An O atom (bonded to 2 Ga and 1 Zn; 3.18 Å from the defect) at an O vacancy holding one H (charge +1; as H on metal; the missing O was bonded to 1 Ga and 2 Zn; nearest metals Zn at 2.0 Å, Ga at 2.1 Å, Zn at 2.3 Å, Ga at 2.9 Å and Ga at 3.2 Å) in a-Ga-Zn-O (cation ratio Ga:Zn = 1:1) was studied in r2SCAN (remark: not checked against measurements; a learned potential made the glass; without the cell's charged background, about 0.2 eV higher per unit of positive charge; with the core hole its sign may differ), where its initial-state O 1s binding-energy shift (relative to its element's mean in the defect-free film) equals 0.20 eV and its initial-state O 1s binding-energy shift (relative to the same atom without the defect) equals 0.06 eV.
Within r2SCAN, an O atom (bonded to 2 In and 2 Zn; 3.91 Å from the defect) at interstitial H (charge -1; as H on metal; nearest metals Zn at 1.6 Å, In at 2.0 Å, In at 3.3 Å, In at 3.3 Å and Zn at 3.4 Å) in non-crystalline In–Ga–Zn oxide with [In]:[Ga]:[Zn] = 5:1:6 (remark: not checked against measurements; a learned potential made the glass; usually not the lowest form at this charge; without the cell's charged background, about 0.2 eV higher per unit of positive charge; with the core hole its sign may differ) is found to have an initial-state O 1s binding-energy shift (relative to its element's mean in the defect-free film) of -0.14 eV and an initial-state O 1s binding-energy shift (relative to the same atom without the defect) of 0.02 eV.
Within r2SCAN, an O atom (of a hydroxyl; neighbours Ga at 1.85 Å (which has 4 O), Zn at 2.12 Å (4 O); H at 0.982 Å; 0.98 Å from the defect) at interstitial H (charge +1; as a hydroxyl; nearest metals Ga at 2.3 Å, Zn at 2.4 Å, Zn at 2.8 Å, Ga at 3.0 Å and Ga at 3.3 Å) in a-Ga-Zn-O (cation ratio Ga:Zn = 5:1) (remark: not checked against measurements; a learned potential made the glass; without the cell's charged background, about 0.2 eV higher per unit of positive charge; with the core hole its sign may differ) is found to have an initial-state O 1s binding-energy shift (relative to its element's mean in the defect-free film) of 0.50 eV and an initial-state O 1s binding-energy shift (relative to the same atom without the defect) of 0.95 eV.
Within r2SCAN, an O atom (bonded to 3 In and 1 Ga; 3.21 Å from the defect) at interstitial H (charge -1; as H on metal; nearest metals In at 1.8 Å, In at 1.8 Å, Ga at 3.0 Å, Ga at 3.1 Å and In at 3.3 Å) in amorphous In-Ga oxide (In:Ga = 2:1) (remark: not checked against measurements; a learned potential made the glass; usually not the lowest form at this charge; without the cell's charged background, about 0.2 eV higher per unit of positive charge; with the core hole its sign may differ) is found to have an initial-state O 1s binding-energy shift (relative to its element's mean in the defect-free film) of -0.10 eV and an initial-state O 1s binding-energy shift (relative to the same atom without the defect) of 0.08 eV.
An O atom (bonded to 4 Zn; 3.37 Å from the defect) at interstitial H (charge -1; as H on metal; nearest metals Zn at 1.7 Å, Zn at 1.7 Å, Zn at 2.6 Å, Zn at 2.7 Å and Zn at 2.9 Å) in a-In-Zn-O (cation ratio In:Zn = 1:2) was studied in r2SCAN (remark: not checked against measurements; a learned potential made the glass; usually not the lowest form at this charge; includes a lasting rearrangement of the glass; without the cell's charged background, about 0.2 eV higher per unit of positive charge; with the core hole its sign may differ), where its initial-state O 1s binding-energy shift (relative to its element's mean in the defect-free film) equals -0.02 eV and its initial-state O 1s binding-energy shift (relative to the same atom without the defect) equals 0.15 eV.
An O atom (bonded to 2 Ga and 1 Zn; to 3 Ga without the defect; 2.34 Å from the defect) at an O vacancy (charge +2; the missing O was bonded to 2 In, 1 Ga and 1 Zn; nearest metals In at 2.0 Å, Zn at 2.0 Å, In at 2.4 Å, Ga at 2.6 Å and Ga at 3.6 Å) in amorphous In-Ga-Zn oxide (In:Ga:Zn = 2:3:1) was studied in r2SCAN (remark: not checked against measurements; a learned potential made the glass; without the cell's charged background, about 0.2 eV higher per unit of positive charge; with the core hole its sign may differ), where its initial-state O 1s binding-energy shift (relative to its element's mean in the defect-free film) equals 0.43 eV and its initial-state O 1s binding-energy shift (relative to the same atom without the defect) equals 0.23 eV.
An O atom (bonded to 2 In and 2 Ga; 3.39 Å from the defect) at an O vacancy holding one H (charge +1; as H on metal; the missing O was bonded to 2 In, 1 Ga and 1 Zn; nearest metals Ga at 1.9 Å, Zn at 2.1 Å, In at 2.3 Å, In at 2.7 Å and In at 3.2 Å) in non-crystalline In–Ga–Zn oxide with [In]:[Ga]:[Zn] = 3:2:1 was studied in r2SCAN (remark: not checked against measurements; a learned potential made the glass; without the cell's charged background, about 0.2 eV higher per unit of positive charge; with the core hole its sign may differ), where its initial-state O 1s binding-energy shift (relative to its element's mean in the defect-free film) equals 0.72 eV and its initial-state O 1s binding-energy shift (relative to the same atom without the defect) equals 0.12 eV.
An O atom (bonded to 1 In, 2 Ga and 1 Zn; to 1 In, 1 Ga and 1 Zn without the defect; 3.13 Å from the defect) at an O vacancy (charge 0; the missing O was bonded to 3 Ga; nearest metals Ga at 1.5 Å, Ga at 1.6 Å, Ga at 2.6 Å, Ga at 3.5 Å and Zn at 3.5 Å) in non-crystalline In–Ga–Zn oxide with [In]:[Ga]:[Zn] = 1:4:1 was studied in r2SCAN (remark: not checked against measurements; a learned potential made the glass; with the core hole its sign may differ), where its initial-state O 1s binding-energy shift (relative to its element's mean in the defect-free film) equals 0.22 eV and its initial-state O 1s binding-energy shift (relative to the same atom without the defect) equals 0.79 eV.
An O atom (bonded to 3 In; 3.42 Å from the defect) at an O vacancy holding one H (charge +1; as H on metal; the missing O was bonded to 3 In and 1 Ga; nearest metals Ga at 1.9 Å, In at 2.3 Å, In at 2.5 Å, In at 2.8 Å and In at 3.5 Å) in non-crystalline In–Ga–Zn oxide with [In]:[Ga]:[Zn] = 10:1:1 was studied in r2SCAN (remark: not checked against measurements; a learned potential made the glass; without the cell's charged background, about 0.2 eV higher per unit of positive charge; with the core hole its sign may differ), where its initial-state O 1s binding-energy shift (relative to its element's mean in the defect-free film) equals -0.84 eV and its initial-state O 1s binding-energy shift (relative to the same atom without the defect) equals 0.14 eV.
An O atom (bonded to 3 In and 1 Zn; 3.24 Å from the defect) at interstitial H (charge -1; as H on metal; nearest metals In at 1.9 Å, In at 2.0 Å, Zn at 2.9 Å, In at 3.1 Å and In at 3.1 Å) in a-In-Zn-O (cation ratio In:Zn = 2:1) was studied in r2SCAN (remark: not checked against measurements; a learned potential made the glass; usually not the lowest form at this charge; without the cell's charged background, about 0.2 eV higher per unit of positive charge; with the core hole its sign may differ), where its initial-state O 1s binding-energy shift (relative to its element's mean in the defect-free film) equals -0.63 eV and its initial-state O 1s binding-energy shift (relative to the same atom without the defect) equals 0.06 eV.
An O atom (bonded to 2 In and 1 Ga; to 3 In and 1 Ga without the defect; 1.94 Å from the defect) at an O vacancy (charge +2; the missing O was bonded to 2 In and 1 Ga; nearest metals In at 2.1 Å, In at 2.7 Å, Ga at 3.0 Å, Ga at 3.0 Å and Ga at 3.2 Å) in a-In-Ga-O (cation ratio In:Ga = 1:1) was studied in r2SCAN (remark: not checked against measurements; a learned potential made the glass; includes a lasting rearrangement of the glass; without the cell's charged background, about 0.2 eV higher per unit of positive charge; with the core hole its sign may differ), where its initial-state O 1s binding-energy shift (relative to its element's mean in the defect-free film) equals -0.13 eV and its initial-state O 1s binding-energy shift (relative to the same atom without the defect) equals -0.16 eV.
Within r2SCAN, an O atom (bonded to 1 Ga and 2 Zn; 3.73 Å from the defect) at interstitial H (charge -1; as a hydroxyl; nearest metals Zn at 2.4 Å, Zn at 2.4 Å, Zn at 2.4 Å, Zn at 2.7 Å and Ga at 2.9 Å) in a-Ga-Zn-O (cation ratio Ga:Zn = 1:2) (remark: not checked against measurements; a learned potential made the glass; it may ionize in a larger cell; metals trap two of the electrons, and in HSE06 such forms are almost never as stable as charge +1; includes a lasting rearrangement of the glass; without the cell's charged background, about 0.2 eV higher per unit of positive charge; with the core hole its sign may differ) is found to have an initial-state O 1s binding-energy shift (relative to its element's mean in the defect-free film) of -0.96 eV and an initial-state O 1s binding-energy shift (relative to the same atom without the defect) of 0.05 eV.
Within r2SCAN, an O atom (bonded to 3 Ga; 3.29 Å from the defect) at interstitial H (charge -1; as H on metal; nearest metals Ga at 1.5 Å, In at 2.5 Å, Ga at 2.8 Å, Ga at 2.9 Å and Ga at 3.2 Å) in amorphous In-Ga oxide (In:Ga = 1:5) (remark: not checked against measurements; a learned potential made the glass; usually not the lowest form at this charge; without the cell's charged background, about 0.2 eV higher per unit of positive charge; with the core hole its sign may differ) is found to have an initial-state O 1s binding-energy shift (relative to its element's mean in the defect-free film) of 0.43 eV and an initial-state O 1s binding-energy shift (relative to the same atom without the defect) of 0.10 eV.
Within r2SCAN, an O atom (bonded to 1 In and 2 Ga; 2.42 Å from the defect) at an O vacancy with one H 4.3 Å away (charge +1; as H on metal; the missing O was bonded to 1 In and 2 Ga; the metals nearest to the vacant site are Ga at 1.9 Å, In at 2.0 Å, Ga at 2.3 Å, In at 2.9 Å and Ga at 3.5 Å) in amorphous In-Ga oxide (In:Ga = 1:2) (remark: not checked against measurements; a learned potential made the glass; without the cell's charged background, about 0.2 eV higher per unit of positive charge; with the core hole its sign may differ) is found to have an initial-state O 1s binding-energy shift (relative to its element's mean in the defect-free film) of 0.34 eV and an initial-state O 1s binding-energy shift (relative to the same atom without the defect) of -0.01 eV.
Within r2SCAN, an O atom (bonded to 3 Ga; to 2 Ga and 1 Zn without the defect; 3.74 Å from the defect) at an O vacancy (charge +2; the missing O was bonded to 2 Ga and 1 Zn; nearest metals Ga at 2.3 Å, Ga at 2.5 Å, Ga at 2.6 Å, Zn at 3.1 Å and Ga at 3.4 Å) in a-Ga-Zn-O (cation ratio Ga:Zn = 2:1) (remark: not checked against measurements; a learned potential made the glass; without the cell's charged background, about 0.2 eV higher per unit of positive charge; with the core hole its sign may differ) is found to have an initial-state O 1s binding-energy shift (relative to its element's mean in the defect-free film) of -0.07 eV and an initial-state O 1s binding-energy shift (relative to the same atom without the defect) of 0.11 eV.
Within r2SCAN, an O atom (bonded to 2 In and 2 Zn; 2.77 Å from the defect) at an O vacancy with one H 2.3 Å away (charge -1; as H on metal; the missing O was bonded to 1 In and 2 Zn; the metals nearest to the vacant site are Zn at 1.5 Å, Zn at 1.6 Å, In at 1.8 Å, In at 3.0 Å and In at 3.7 Å) in a-In-Zn-O (cation ratio In:Zn = 5:1) (remark: not checked against measurements; a learned potential made the glass; it may ionize in a larger cell; metals trap two of the electrons, and in HSE06 such forms are almost never as stable as charge +1; without the cell's charged background, about 0.2 eV higher per unit of positive charge; with the core hole its sign may differ) is found to have an initial-state O 1s binding-energy shift (relative to its element's mean in the defect-free film) of -0.24 eV and an initial-state O 1s binding-energy shift (relative to the same atom without the defect) of 0.02 eV.